According to SevenNet-l3i5 (machine-learned potential), NbYO2Se2 (P-4m2, #115) (remark: doubtful: it relaxed to a cell whose proportions differ from the given one's by over 8%) has an atomic volume of 19.5 Å³ per atom.